First-principles data

Cu2ZrWO6 in R-3, rhombohedral
functional: PET-OMAD-S (machine-learned potential)
minimum optical phonon frequency ω_min at the Γ point (imaginary modes negative): 76.26 1/cm

ordered WS1.5Se0.5 in Cm, monoclinic, free-standing 2D crystal, layer count 1
functional: PBE+D3(BJ)
remark: doubtful
electron affinity: 3.87 eV